According to HSE06 hybrid DFT, a neutral Pt_P center in BaPtP2 in P2/m (32-atom supercell) has a near-Fermi-level density of states (DOS, window half-width ≈ 0.4 eV) of 0.152 states/eV per atom. At the r2SCAN meta-GGA level, an In_Hg center (4-fold site) in Cs5Hg19 in I4/m (substitution level 1/19) shows a near-Fermi-level density of states (DOS, window half-width ≈ 0.4 eV) of 0.433 states/eV per atom. At the BLYP level, MnCoAl12 in Amm2 shows a near-Fermi-level density of states (DOS, window half-width ≈ 0.4 eV) of 0.354 states/eV per atom. At the HSE06 hybrid DFT level, an Ag_Pt center (site 4 of 4) in Pt9CuSn2 in P4/mmm (substitution level 1/18) shows a near-Fermi-level density of states (DOS, window half-width ≈ 0.4 eV) of 0.503 states/eV per atom. At the DFT-LDA level, LiCu3AgZn4 in Imm2 shows a near-Fermi-level density of states (DOS, window half-width ≈ 0.4 eV) of 0.268 states/eV per atom. According to optPBE-vdW, a Br_O center in Ba2ScIrO6 in Fm-3m (substitution level 1/18) has a near-Fermi-level density of states (DOS, window half-width ≈ 0.4 eV) of 0.444 states/eV per atom, a spin polarisation in the vicinity of the Fermi level of -22.92 %, a total spin magnetic moment of the cell of 3.609 Bohr magnetons and a highest spin magnetic moment among all atomic sites of 0.862 Bohr magnetons. According to GGA-PBEsol, a Sr_La center in LaCoC in P4_2/mmc (substitution level 1/8) (remark: doubtful: the k-mesh, or the interpolation on it, may be too coarse) has a near-Fermi-level density of states (DOS, window half-width ≈ 0.4 eV) of 0.794 states/eV per atom. According to r2SCAN meta-GGA, a Ga_Au center (next to 10 Au and 2 Sn) in Au5Sn in R32 (doped with 2.5% gallium) has a near-Fermi-level density of states (DOS, window half-width ≈ 0.4 eV) of 0.247 states/eV per atom. At the r2SCAN meta-GGA level, NbSnS2Se2 in P-3m1 shows a near-Fermi-level density of states (DOS, window half-width ≈ 0.4 eV) of 0.303 states/eV per atom. At the revTPSS level, Mg4Pt2GaSi in P-6m2 shows a near-Fermi-level density of states (DOS, window half-width ≈ 0.4 eV) of 0.191 states/eV per atom. According to vdW-DF2, a neutral Vac_In center (7-fold site) in Ba3Mg2In7 in C2/m (36-atom supercell) has a near-Fermi-level density of states (DOS, window half-width ≈ 0.4 eV) of 0.503 states/eV per atom. At the HSE06+D3(BJ) level, VSn3S6Se2 in P2/m shows a near-Fermi-level density of states (DOS, window half-width ≈ 0.4 eV) of 0.102 states/eV per atom, a spin polarisation in the vicinity of the Fermi level of 32.56 % and a highest spin magnetic moment among all atomic sites of 1.175 Bohr magnetons. At the r²SCAN+SOC level, an In_Ir center in IrCoGe4 in P4/mmm (substitution level 1/4) shows a near-Fermi-level density of states (DOS, window half-width ≈ 0.4 eV) of 0.364 states/eV per atom. According to r2SCAN meta-GGA, an O_B center in LuFe4B in P6/mmm (substitution level 1/6) has a near-Fermi-level density of states (DOS, window half-width ≈ 0.4 eV) of 0.477 states/eV per atom, a spin polarisation in the vicinity of the Fermi level of -27.54 %, a total spin magnetic moment of the cell of 52.73 Bohr magnetons and a highest spin magnetic moment among all atomic sites of 2.775 Bohr magnetons. At the r²SCAN+rVV10 level, a neutral Ta_i center in ordered HfTaSe3.5Te0.5 in Pm (24-atom supercell) shows a near-Fermi-level density of states (DOS, window half-width ≈ 0.4 eV) of 0.331 states/eV per atom. At the GGA-PBEsol level, ordered W0.5Mo0.5Pd2 in P4/mmm shows a near-Fermi-level density of states (DOS, window half-width ≈ 0.4 eV) of 0.739 states/eV per atom. At the HSE06 hybrid DFT level, a neutral N_i center in Cu3Ge in P6_3/mmc (24-atom supercell) shows a near-Fermi-level density of states (DOS, window half-width ≈ 0.4 eV) of 0.226 states/eV per atom. According to GGA-PBEsol, Fe substituting for Pd in A15 V3Pd in Pm-3n (25% Fe) has a near-Fermi-level density of states (DOS, window half-width ≈ 0.4 eV) of 1.160 states/eV per atom. According to optB88-vdW, a Ga_Si center (8-fold site) in BaPd6Si4 in P-6m2 (substitution level 1/12) has a near-Fermi-level density of states (DOS, window half-width ≈ 0.4 eV) of 0.408 states/eV per atom. According to r²SCAN+SOC, an In_Sc center (6-fold site) in Sc7Cl12 in R-3 (substitution level 1/14) has a near-Fermi-level density of states (DOS, window half-width ≈ 0.4 eV) of 0.671 states/eV per atom. At the HSE06+D3(BJ) level, HfTi2Te5Se in Cc shows a near-Fermi-level density of states (DOS, window half-width ≈ 0.4 eV) of 0.266 states/eV per atom. According to GGA-PBEsol, CaZrN2 in Imma has a near-Fermi-level density of states (DOS, window half-width ≈ 0.4 eV) of 0.135 states/eV per atom. According to GAM, Ru3Ir in P6_3/mmc has a near-Fermi-level density of states (DOS, window half-width ≈ 0.4 eV) of 0.911 states/eV per atom. At the r2SCAN meta-GGA level, MnFeGa12 in Amm2 shows a near-Fermi-level density of states (DOS, window half-width ≈ 0.4 eV) of 0.330 states/eV per atom.